DFT results

r2SCAN meta-GGA predicts that Ba₂ScO₃ [Immm] (+1.5% [001] uniaxial strain) has a lowest optical phonon frequency at Γ (imaginary shown as negative) of 82.41 1/cm. DFT (PBEsol) gives La₃In₂Ga [P3̄m1] (-1.5% [112̄0] uniaxial strain) a lowest optical phonon frequency at Γ (imaginary shown as negative) of 58.56 1/cm. DFT-LDA gives Cs₂SeF₂Cl₄ [I4/mmm] a lowest optical phonon frequency at Γ (imaginary shown as negative) of -37.98 1/cm. HSE06 hybrid DFT predicts that Cu₂InScSe₃S [P1] (using the Cu₂InAlSe₃S cell parameters) has a lowest optical phonon frequency at Γ (imaginary shown as negative) of 48.08 1/cm. GFN1-xTB (tight binding) gives rock-salt InAs (-3% [110] uniaxial strain) a lowest optical phonon frequency at Γ (imaginary shown as negative) of 200.4 1/cm. r2SCAN meta-GGA predicts that Nb5Fe [Cmmm] has a lowest optical phonon frequency at Γ (imaginary shown as negative) of 150.9 1/cm. PET-OMat-S+D3(BJ) (machine-learned potential) predicts that Cd₆Zn₂Se₅Te₃ [P3m1] has a lowest optical phonon frequency at Γ (imaginary shown as negative) of 15.25 1/cm. r2SCAN meta-GGA predicts that In₅P₃Sb₂ [R3m] has a lowest optical phonon frequency at Γ (imaginary shown as negative) of 27.92 1/cm. r2SCAN meta-GGA predicts that Cd₂PbSe₂S₂ [Fmm2] has a lowest optical phonon frequency at Γ (imaginary shown as negative) of 53.24 1/cm. PET-MAD-S 1.6+D3(BJ) (machine-learned potential) gives KCaP [P-62m] a lowest optical phonon frequency at Γ (imaginary shown as negative) of -58.05 1/cm. PET-OMAD-S (machine-learned potential) predicts that In₃AlNSb₃ [Amm2] has a lowest optical phonon frequency at Γ (imaginary shown as negative) of 21.99 1/cm. PET-OMat-S+D3(BJ) (machine-learned potential) gives Cd₆Be₂Se₅Te₃ [P3m1] a lowest optical phonon frequency at Γ (imaginary shown as negative) of 14.49 1/cm.